Simulation summary

[PBEsol] IrAl3 (space group P63/mmc, #194), Na3As prototype, [10-10] tensile loading, all other stresses zero (remark: past the peak, where the crystal may have given way): true tensile stress at 12.2% strain = 6.77 GPa
[RPBE] Ti2AlC (space group P63/mmc, #194), Mn+1AXn (MAX) phase, pulled along [10-10], remaining stress components fully relaxed (remark: past the first instability in r2SCAN): true tensile stress at 15% strain = 25.4 GPa, true tensile stress at 17.5% strain = 26.4 GPa, true tensile stress at 20% strain = 26.7 GPa, true tensile stress at 22.5% strain = 26.3 GPa, true tensile stress at 25% strain = 25.0 GPa
[r2SCAN] copper (Cu) (space group Fm-3m, #225), ordered Zr-for-Cu substitution (1 per 16 Cu sites), Cu15Zr, no net charge, symmetry Fmmm, stretched along [110], other stresses zero: true tensile stress at 1% strain = 1.08 GPa, true tensile stress at 2.5% strain = 2.32 GPa, true tensile stress at 3.8% strain = 3.03 GPa, true tensile stress at 4.4% strain = 3.22 GPa, true tensile stress at 5% strain = 3.41 GPa, true tensile stress at 6.2% strain = 3.44 GPa
[RPBE] zinc(II) oxide (ZnO) (space group P63mc, #186), wurtzite-type, uniaxial tensile stress ∥ [2-1-10] added to a fixed isotropic tension of 2 GPa, cell otherwise relaxed, stress and strain taken from the prestressed state: true tensile stress at 1% strain = 1.15 GPa, true tensile stress at 2.5% strain = 2.89 GPa, true tensile stress at 5% strain = 5.62 GPa, true tensile stress at 7.5% strain = 8.22 GPa, true tensile stress at 10% strain = 10.6 GPa, true tensile stress at 12.5% strain = 12.6 GPa
[r2SCAN] ruthenium metal (Ru) (space group Fm-3m, #225), [111] tensile test at a constant confining pressure of 4 GPa, other stresses relaxed, stress and strain measured from the hydrostatically compressed state: true tensile stress at 1% strain = 6.19 GPa, true tensile stress at 2.5% strain = 14.9 GPa
[RPBE] molybdenum (Mo) (space group Im-3m, #229), ordered As-for-Mo substitution (1 per 16 Mo sites), Mo15As (Pm-3m), neutral cell, [100] uniaxial tension with lateral and shear stresses relaxed: true tensile stress at 1% strain = 2.82 GPa, true tensile stress at 2.5% strain = 6.67 GPa, true tensile stress at 5% strain = 12.2 GPa, true tensile stress at 7.5% strain = 16.7 GPa, true tensile stress at 10% strain = 20.0 GPa, true tensile stress at 12.5% strain = 21.5 GPa
[r2SCAN] silicon nitride (Si3N4) (space group P31c, #159), α-Si3N4-type, tension along [0001] under uniaxial stress: true tensile stress at 15% strain = 48.5 GPa, true tensile stress at 17.5% strain = 53.3 GPa, true tensile stress at 20% strain = 57.2 GPa, true tensile stress at 22.5% strain = 60.2 GPa, true tensile stress at 25% strain = 61.6 GPa, true tensile stress at 27.5% strain = 61.0 GPa
[r2SCAN] tungsten (W) (space group Im-3m, #229), ordered Ca-for-W substitution (1 per 16 W sites), W15Ca (Pm-3m), neutral cell, [100] uniaxial tension with lateral and shear stresses relaxed: true tensile stress at 1% strain = 3.62 GPa, true tensile stress at 2.5% strain = 8.59 GPa, true tensile stress at 5% strain = 15.8 GPa, true tensile stress at 7.5% strain = 21.4 GPa, true tensile stress at 10% strain = 24.9 GPa, true tensile stress at 12.5% strain = 27.0 GPa